Calculated properties

Task: estimate the r2SCAN ΔSCF on r2SCAN+rVV10 geometries result for a surface O atom (bonded to 2 Hf, and to Nb of the adsorbate; 0.2 Å above the adsorbate-free surface's top heavy atom) beside reacted NbCl5 (split into Cl4Nb (on Hf and O) and Cl (on Hf)) on bare (-111) surface of monoclinic HfO₂ (coverage = 0.76/nm2) (remark: its lab check passed, but had no case like this; other products may be lower).
Answer: E_B(O 1s) (adsorbate-free surface E_vac = 0, calibrated to one experimental line) 536.15 eV, E_B(O 1s) − E_B(substrate O 1s) 0.66 eV, initial-state contribution to the O 1s core-level shift relative to the substrate peak 0.96 eV and final-state (screening) contribution to the O 1s binding energy shift from the substrate line -0.30 eV

Task: estimate the HSE06 ΔSCF on r2SCAN+rVV10 geometries result for an O atom (in a molecule with no bond to the surface; bonded to C and Si; one of 4 alike) of intact adsorbed Si(OEt)4 on α-cristobalite SiO2(101) with 2.4 OSiMe3 and 2.4 OH per nm² (coverage 0.61 per nm²) (remark: its lab check passed, but had no case like this; one of several forms of this termination).
Answer: E_B(O 1s) (adsorbate-free surface E_vac = 0, calibrated to one experimental line) 537.21 eV and E_B(O 1s) − E_B(substrate O 1s) -0.02 eV

Task: estimate the PBEsol ΔSCF on r2SCAN+rVV10 geometries result for an O atom (in a molecule with no bond to the surface; bonded to H and O; accepting an H bond from O) of intact adsorbed H2O2 on hydroxylated (0001) surface of α-Al₂O₃ with a bridging OH density of 15.3 nm⁻² (coverage = 0.73/nm2) (remark: less sure, as electrons probably drifted into a level that the hole pulls down).
Answer: E_B(O 1s) (adsorbate-free surface E_vac = 0, calibrated to one experimental line) 539.05 eV and E_B(O 1s) − E_B(substrate O 1s) 4.71 eV